DFT results

At the r2SCAN+rVV10 level, PtCuS4 in C2/c shows a d ln M/d ln V of -1.00 and a bulk modulus −V(∂P/∂V) of 8.1 GPa.